When a complex of a Sr-for-Hf substitution and a Zr-for-Hf substitution in baddeleyite-type hafnium oxide (charge -1, spin 1/2, about C1 symmetry, nucleus: Hf with 7 O at 1.97 to 2.28 Å, 2.1 Å from the atom with the most spin) is calculated with HSE06 hybrid DFT (remark: the isotropic part lacks core polarization), the isotropic ¹⁷⁷Hf hyperfine coupling a is -22.7 MHz and the axial ¹⁷⁷Hf hyperfine coupling b (A∥ = a + 2b) is -1.09 MHz.